Computed values

- cubic CdTe, substitutional Cu impurity at the Cd site: r²SCAN+rVV10 r_min(Cu–Te), charge state q = 0 2.61 Å, displacement of Cu from the lattice site in charge state 0 0.01 Å